Computed values

- 8H-SiC (space group P63mc), +0.5% biaxial strain in the (0001) plane: HSE12s calculated min. direct gap 3.909 eV; vs measured: unstrained SiC (3C, F-43m): smallest direct gap = 6.0 eV (298 K)
- SnPtS2Te2 (space group P2/m), -2.4% [100] uniaxial strain: rVV10 (remark: doubtful: it relaxed to a cell whose proportions differ from the given one's by over 8%) average volume per atom 26 Å3/atom